DFT results

[DFT (PBEsol)] tetragonal InBSb₂ (P4̄m2, #115), +2% biaxial strain in the (100) plane: volume = 25.9 Å³/atom